ordered Sr<sub>0.75</sub>Ca<sub>0.25</sub>Si<sub>2</sub> [C222]; GGA-PBE (remark: doubtful: it includes the strain energy of another functional's geometry); mixing enthalpy with respect to I41/amd SrSi<sub>2</sub> and I41/amd CaSi<sub>2</sub>: 4.228 meV per atom